Computed values

trigonal Cl6Mg2Pb in P-31m, #162, +1.12% [1-100]/[11-20] shear strain / HSE / mean NN distance 2.547 Å / minimum distance from Mg to its nearest neighbors 2.499 Å / maximum distance from Mg to its first-shell neighbors 2.509 Å
orthorhombic TeV in Cmcm, #63, +2.4% uniaxial deformation along [100], cell otherwise fixed / GGA-PBEsol / mean NN distance 2.756 Å / minimum distance from V to its nearest neighbors 2.726 Å / maximum distance from V to its first-shell neighbors 2.810 Å
TaPtSi in Pnma, +1.5% biaxial strain in the (001) plane, other dimensions held / r²SCAN / mean NN distance 2.483 Å / minimum distance from Pt to its nearest neighbors 2.393 Å / maximum distance from Pt to its first-shell neighbors 2.530 Å
triclinic C11H17NO3 in P1, #1, +1.5% uniaxial deformation along [001], cell otherwise fixed / rVV10 / mean NN distance 1.164 Å / minimum distance from H to its nearest neighbors 1.081 Å / maximum distance from H to its first-shell neighbors 1.105 Å